DFT results

When an As_O center (2-fold site) in FInO3Se in No. 11 (1 in 12) is calculated with r2SCAN+D3(BJ)-ATM, the total magnetization of the cell is 1 Bohr magnetons and the largest single-site spin moment (m_max) is 0.429 Bohr magnetons.
When a neutral Vac_N center (site 3 of 5) in Al2Ga4N5P in No. 8 (36-atom cell) is calculated with r2SCAN+D4, the total magnetization of the cell is 1 Bohr magnetons and the largest single-site spin moment (m_max) is 0.053 Bohr magnetons.